crystal  space group  functional  magnetic moment [μB per atom]
trigonal Ti$_2$Ge$_2$N$_5$  P$\bar{3}$m1, no. 164  DFT (r2SCAN)  0.00
Yb2Au3Al5  Cmc21  DFT (r2SCAN)  0.00
(NO)(CO2)(BF4)  Cm  r2SCAN+rVV10  0.00
orthorhombic HfInCuSe$_3$  Cmcm, no. 63  r2SCAN+rVV10  0.00
orthorhombic Be$_4$Si$_3$S$_{10}$  C222, no. 21  r2SCAN+rVV10  0.00
orthorhombic HgAs$_2$  Pna2$_1$, no. 33  HSEsol  0.00
LiSc3Se4  R-3m  DFT (r2SCAN)  0.00
orthorhombic SnSr$_3$S  Pnma, no. 62  DFT (r2SCAN)  0.00
triclinic Sn$_2$GeTa$_4$O$_{13}$  P1, no. 1  DFT (PBEsol)  0.00
PtTi3O8  P-421m  r2SCAN+U  0.00
cubic Tc$_4$K$_3$O$_{12}$  Im$\bar{3}$m, no. 229  r2SCAN+rVV10  0.00
monoclinic Ba$_2$PdP$_2$O$_8$  C2/m, no. 12  DFT (r2SCAN)  0.00